Simulation summary

Q: What does MS-PBEl give for a (100)-oriented Be1 Ge1 N2 surface [Pna21] (12.9 Å slab) (remark: doubtful: it includes the strain energy of another functional's geometry)?
A: The surface energy is 2.02 J/m².